Calculations on a fluorine dopant on an oxygen site (FO) in AlScTeO<sub>6</sub> (space group P-31c) with HSE06 yield a (-/+) CTL above the VBM of 3.57 eV and a (-/+) CTL below the CBM of 1.73 eV.

With HSE06, we obtain for the complex formed by a calcium dopant on an aluminum site and a calcium dopant on an aluminum site (CaAl–CaAl) in alpha-Al<sub>2</sub>O<sub>3</sub> (space group R-3c) (remark: the host may rearrange around Ca_Al–Ca_Al(+2); the host may rearrange around Ca_Al–Ca_Al(+1)) a (+/2+) CTL above the VBM of 0.30 eV and a (+/2+) CTL below the CBM of 7.81 eV.

Calculations on hydrogen in an interstitial position (H<sub>i</sub>) in CaSr<sub>2</sub>P<sub>2</sub> (space group Ibam) with HSE06 yield a (-/+) CTL above the VBM of 0.92 eV and a (-/+) CTL below the CBM of 1.04 eV.

Calculations on Bi vacancy in Bi2Te3 (space group C2/m) (site 4i at 0.02 0 0.29) with HSE06 (remark: further charges may be stable) yield a (-/+) CTL above the VBM of 0.49 eV, a (-/+) CTL below the CBM of 0.05 eV, a (3-/-) CTL above the VBM of 0.49 eV and a (3-/-) CTL below the CBM of 0.04 eV.

With HSE06, we obtain for a silicon antisite on the carbon site (SiC) in zinc-blende SiC a (0/+) CTL above the VBM of 0.38 eV and a donor ionization energy (0/+) of 1.85 eV.

With HSE06, we obtain for the N_O defect in barytocalcite barium calcium carbonate (site 4f at 0.35 0.54 0.11) a (0/+) CTL above the VBM of 1.12 eV, a donor ionization energy (0/+) of 5.61 eV, an acceptor ionization energy (-/0) of 2.69 eV and a (-/0) CTL below the CBM of 4.03 eV.

Calculations on Ta on Ge's site in zinc-blende GeSi (space group F-43m) with r2SCAN with HSE06 band edges yield a (0/+) CTL above the VBM of 0.19 eV, a donor ionization energy (0/+) of 0.91 eV, an acceptor ionization energy (-/0) of 0.55 eV and a (-/0) CTL below the CBM of 0.55 eV.

With r2SCAN with HSE06 band edges, we obtain for hydrogen in an interstitial position (H<sub>i</sub>) in Mo<sub>3</sub>Y<sub>2</sub>O<sub>12</sub> (space group P-42<sub>1</sub>m) (remark: further charges may be stable) a (0/+) CTL above the VBM of 3.32 eV and a donor ionization energy (0/+) of 1.70 eV.